Crystal & Symmetry & Case & Theory & E_vac − E_CBM [eV] \\
\hline
GaSF & Pnnm, No. 58 & atomically thin sheet, 2-layer slab & r²SCAN+D3(BJ) & 4.7 \\
delafossite ScCuO2 & R-3m & (11-20) surface, 4.8 Å film & DFT-HSE06 & 1.6 \\